DFT results

amorphous InGaZnO4 surface with an OH density of 6.9 nm⁻², reaction O-H* + Ru(tmm)(CO)3 → O-Ru(CO)3(tmm·H)* (Ru(tmm)(CO)3 = tricarbonyl(trimethylenemethane)ruthenium), slab cell with a surface area of 1.16 nm² by rev-vdW-DF2//r²SCAN+rVV10 (remark: r2SCAN+rVV10 missed its lab check on barriers; a lower path may exist; one patch of a glass that a learned potential made; the saddle may be that of another motion; the slab has a lower form) → reaction barrier from the adsorbed state 1.10 eV, E_TS relative to the separated reactants 0.39 eV
silicon (100) surface, 2×1 dimer reconstruction, with one chlorine atom on each dimer atom, reaction Mo(CO)6 → Mo(CO)5* + CO, in-plane cell area 1.18 nm², pressure of the gas 10 Pa by transition-state theory on optB88-vdW//r²SCAN+rVV10 (remark: r2SCAN+rVV10 missed its lab check on sticking probabilities) → log10 of the site-normalised net rate (s⁻¹) at 150 °C, parallel reactions not considered -12.2, log10 of the site-normalised net rate (s⁻¹) at 250 °C, parallel reactions not considered -9.7, log10 of the site-normalised net rate (s⁻¹) at 350 °C, parallel reactions not considered -7.9, log10 of the site-normalised net rate (s⁻¹) at 450 °C, parallel reactions not considered -6.6
elementary step Mo(CH3NCH2)* → Mo* + CH3NCH2* on the Si-terminated (112) surface of the tetragonal polymorph of MoSi2 by optB88-vdW//rev-vdW-DF2 (remark: this method puts whole depositions too far uphill) → reaction energy for separately adsorbed reactants and products 0.77 eV
alpha-quartz SiO2 (P3221), F on O's site next to a vacancy of O, charge 0, spin 1/2, about C1 symmetry, nucleus: O with 2 Si at 1.62 to 1.65 Å, 1.65 Å from the atom with the most spin, the lower in isotropic coupling's size of 2 such by DFT-HSE06 → ¹⁷O HFC principal value A_ii (lowest in magnitude) 0.18 MHz, principal component of A(¹⁷O) with the second-largest magnitude -1.00 MHz, ¹⁷O HFC principal value A_ii (greatest in magnitude) -33.0 MHz, core-polarization contribution to the ¹⁷O isotropic hyperfine coupling constant 8.37 MHz
amorphous HfO2 with 6.7 OH per nm², reaction [C4H10O3P]H* + HfCl4 → [C4H10O3P]HfCl3* + HCl at a full inhibitor layer of butylphosphonic acid (bound by BuPO3H2 + OH* → PC4H10O3* + H2O; 3.3 per nm²), 1.19 nm² cell by optB88-vdW//r²SCAN+rVV10 (remark: not checked against measurements; one patch of a glass that a learned potential made; the separated products may be too high) → E(separated products) − E(separated reactants) -0.70 eV
Al at the (11-21)[1-100] symmetric tilt grain boundary in hcp Ru, substitutional at Ru site, 1.19 solute atoms/nm² by LAK + Landauer transport (remark: the same calculation in r2SCAN missed its lab check on pure metals' clean boundaries; may not be converged) → change in specific resistance relative to the clean grain boundary 0.092 fΩ m², areal resistance 0.489 fΩ m², mean electron reflection probability 43.4 %, Landauer conductance per unit cross-sectional area 0.8875 ×10¹⁵ S/m²
the reaction NH2NH* → NH2* + NH* on Mo(321) by rev-vdW-DF2 (remark: not checked against measurements) → reaction energy for separately adsorbed reactants and products -2.74 eV
fcc Cu Σ9 (221)[1-10] symmetrical tilt grain boundary containing N, GB solute coverage = 1.3 atoms nm⁻² by DFT-r2SCAN (remark: this method missed its lab check) → E_seg at the most stable site (reference: most stable site in bulk Cu, negative = bound) -0.58 eV
GaAs (space group F-43m) doped with Ge to 1.4×10²¹ cm⁻³ (6.25% substitution of As), neutral dopants in a periodic supercell, undoped r2SCAN lattice parameters, without SOC by DFT-r2SCAN (remark: not checked against measurements) → E_V(doped) − E_V(undoped) with the host cores aligned 0.206 eV, Bloch spectral weight of the VB edge 93 %, Ge contribution to the valence band maximum 9.3 %, conduction-band shift ΔE_c relative to the undoped crystal, aligned at the host cores 0.155 eV, spectral weight retained by the conduction band edge 97 %, Ge-projected weight of the conduction-band edge 2.5 %
amorphous Si2N2O with 1.7 NH2, 3.4 OH and 3.4 NH per nm², etch step (*NH)2(*O)Si(OH) + HF(g) → (*NH)2(*O)SiF + H2O(g) (HF replacing OH), at the Si that starts bonded to O at 1.62, O at 1.66, N at 1.70 and N at 1.73 Å, whose 1.62 Å bond breaks, 1.18 nm² cell by r²SCAN+rVV10 (remark: one patch of a glass that a learned potential made; one site of one small amorphous model; the surface is metastable, as it has a lower form) → ΔZPE‡ (relative to the adsorbed state) -0.03 eV, ZPE correction to the transition-state energy relative to the separated reactants 0.05 eV, zero-point energy correction to the adsorption energy prior to reaction 0.08 eV